{"compound": "reaction Ru(dmbd)(CO)2* → Ru(CO)2* + dmbd* on Ru(10-15)", "system": "dmbd: 2,3-dimethylbutadiene", "method": "rev-vdW-DF2", "remark": "this method missed its lab check; a bond is so stretched that an adsorbate may be little more than its pieces", "transition-state energy relative to the adsorbed reactant [eV]": 0.45}